{"compound": "Cd2AgAlTe4", "space_group": "I-42m, no. 121", "system": "at the lattice parameters of Mg2AgAlTe4", "method": "LDA", "calculated band-gap energy [eV]": 0.9}
{"compound": "Zn6S5O", "space_group": "Pm", "method": "HSE06", "calculated band-gap energy [eV]": 2.1}